Task: estimate the r2SCAN result for Ti2CO in I41/amd.
Answer: B_0 239 GPa

Task: estimate the r2SCAN+U+rVV10 result for CrICl2 in C2/m.
Answer: B_0 22 GPa

Task: estimate the r2SCAN+rVV10 result for GaLa3Br3 in Pm-3m.
Answer: B_0 49 GPa

Q: What does r2SCAN give for InBe2Hf2 in P4/mbm?
A: The B_0 is 124 GPa.